Calculated properties

compound	symmetry	functional	remark	enthalpy of mixing ΔH_mix from the C2/m end members SbSe2 and SbS2 [meV per atom]
SbSeS	Cm	r²SCAN+D4	doubtful: it includes the strain energy of another functional's geometry	8.405